Calculated properties

1. reaction Ru(C2H5)(Cp)* → Ru(C2H5)* + (Cp)* on Ru(0001): optB88-vdW//rev-vdW-DF2 (remark: this method puts whole depositions too far uphill) reaction energy with each species adsorbed separately -0.60 eV
2. the reaction Al(dmap)Cl* → AlCl* + dmap* on Al/Ni-terminated NiAl(110), dmap: 1-dimethylamino-2-propoxide: rev-vdW-DF2 (remark: this method puts whole depositions too far uphill) reaction energy with each species adsorbed separately 1.05 eV